We ran MACE-MPA-0 (machine-learned potential) on Ag4In3 (I4mm) (remark: doubtful: it relaxed to a cell whose proportions differ from the given one's by over 8%) and found that its elastic constant C11 is 51.02 GPa, its elastic constant C12 is 50.73 GPa, its elastic constant C13 is 49.58 GPa, its elastic constant C33 is 53.10 GPa and its elastic constant C44 is -14.44 GPa.
We ran RPA@r²SCAN on CO2 (P4_2/mnm) (initial structure: P41212) and found that its formation energy is -1.38 eV/atom.
When MgHg2Te3 (Imm2) is calculated with r²SCAN, the hole mass (harmonic mean over directions) is 0.160 m_e, the shear modulus (Hill average) is 13.68 GPa, the Young's modulus (Hill average) is 36.75 GPa, the Poisson's ratio (Hill average) is 0.343 and the longitudinal speed of sound in a polycrystal is 2.991 km/s.
We ran TPSSh on MgCd5S3Te3 (P3m1) and found that its calculated band gap is 0.88 eV.
When SrCdSSe (R3m) is calculated with PBEsol, the lowest optical phonon at the zone centre (negative if imaginary) is 77.32 cm⁻¹, the mean electronic relative permittivity is 7.016 and the long-wavelength refractive index (mean over directions) is 2.649.
When ordered Mg0.25Zn0.75O (Pm) (uniaxial strain ε = +0.75% along [001]) is calculated with PBEsol, the lowest optical phonon at the zone centre (negative if imaginary) is 89.35 cm⁻¹.
We ran PBEsol on tetragonal CsO2 (biaxial ε_∥ = -1.2%, (001) plane) and found that its lowest optical phonon at the zone centre (negative if imaginary) is 142.0 cm⁻¹.
We ran HSE06 on orthorhombic perovskite SrMoO3 (Imma) ([100], [001] shear strain component = +2.25%) (remark: doubtful) and found that its calculated band gap is 0.00 eV.
We ran MACE-MPA-0 (machine-learned potential) on ordered Sn0.125Ge0.125Si0.75 (I-4) and found that its volume is 22.5 Å³/atom.
We ran MS1 on MoRuIrO6 (P3m1) (biaxial ε_∥ = -1.2%, (0001) plane) and found that its net magnetic moment is 0.21 μB/atom.
We ran HSE06 on ordered Hg0.25Zn0.75S (Amm2) (Ima2-type ordering) and found that its density is 5.095 g/cm³, its mean distance to the nearest neighbour is 2.375 Å, its lattice constant a is 3.913 Å, its lattice constant b is 7.856 Å and its lattice constant c is 11.13 Å.
We ran HSE06 on Ga2AlN2P (P6_3mc) (-4.5% axial strain along [1-100] at fixed cross-section) and found that its density of states within about 0.4 eV of the Fermi level is 0.034 states/eV per atom.
We ran HSEsol on ordered Cs1.5K1.5Bi (P3m1) and found that its calculated smallest direct gap is 0.462 eV.
When HfZrZn12In2 (I4/mmm) is calculated with rMS-RPBEl, the density of states within about 0.4 eV of the Fermi level is 0.424 states/eV per atom.
We ran HSE06+D3 on AsS2 (C2/m) (keeping the SbS2 lattice) and found that its mean distance to the nearest neighbour is 2.146 Å and its mean distance from the As site to its 5 nearest neighbours is 2.566 Å.
When SrOsF6 (R-3) is calculated with HSE06, the volume is 13.5 Å³/atom.
When RhAu3Cu4 (I4/mmm) is calculated with PBEsol (remark: without LO-TO splitting), the highest zone-center phonon frequency is 224 cm-1.
When EuAg2Si2 (I4/mmm) is calculated with PBEsol, the net magnetic moment is 1.35 μB/atom.
When Pb3Sn2HgSe6 (C2/m) is calculated with PET-MAD-S 1.6 (machine-learned potential), the shear modulus (Hill average) is 19.38 GPa, the Young's modulus (Hill average) is 51.51 GPa, the Poisson's ratio (Hill average) is 0.329, the longitudinal speed of sound in a polycrystal is 3.158 km/s, the transverse speed of sound in a polycrystal is 1.596 km/s and the elastic Debye temperature is 175.7 K.
We ran r²SCAN0 on Na2GaH5 (P4/mmm) and found that its calculated band gap is 2.27 eV.
We ran r²SCAN on SrCu3InTe4 (Ama2) and found that its formation energy is -0.58 eV/atom.
We ran rev-vdW-DF2 on CuNCO (P2_1/m) (+1.5% (001) biaxial strain, out-of-plane dimension fixed) (remark: doubtful: it relaxed to a cell whose proportions differ from the given one's by over 8%) and found that its hole mass (harmonic mean over directions) is 1.790 m_e, its energy relative to the unstrained cell is 0.201 meV/atom and its mean in-plane stress, positive in tension is 0.476 GPa.
When TaRu3 (Pm-3m) (keeping the VRu3 lattice) is calculated with HSE06, the elastic constant C44 is 267.4 GPa, the Poisson's ratio (Hill average) is 0.324, the longitudinal speed of sound in a polycrystal is 6.686 km/s, the transverse speed of sound in a polycrystal is 3.411 km/s and the elastic Debye temperature is 481.7 K.
When TlScF6 (R-3) is calculated with r²SCAN, the shear modulus (Hill average) is 18.12 GPa, the Young's modulus (Hill average) is 38.39 GPa, the elastic constant C11 is 32.21 GPa, the elastic constant C12 is -10.04 GPa and the elastic constant C13 is 17.54 GPa.